Simulation summary

Compound & Symmetry & Case & Theory & Bulk modulus [GPa] \\
\hline
PdFe$_8$Pt$_3$ & P2/m, monoclinic & - & DFT (PBEsol) & 196 \\
FeCo$_4$Pt & F$\bar{4}$3m, cubic & - & MACE-MPA-0 (machine-learned potential) & 226 \\
Rb$_2$LaBiTe$_4$ & P2/m, monoclinic & P = 1 GPa & DFT (PBEsol) & 32 \\
Y$_5$Sc$_3$Sb$_6$As$_2$ & R$\bar{3}$m, rhombohedral & - & PET-OMAD-S+D3(BJ) (machine-learned potential) & 71 \\
ZrNbO$_4$ & R$\bar{3}$m, rhombohedral & - & SevenNet-l3i5 (machine-learned potential) & 247 \\
Sc$_4$InC$_2$Pb & P$\bar{6}$m2, hexagonal & - & HSE06 hybrid DFT & 95 \\
CoPt4Cu3 & I4/mmm & - & PET-OMat-S (machine-learned potential) & 186 \\
Nb4Ga3 & P6/mmm & - & PET-OMAD-S (machine-learned potential) & 154 \\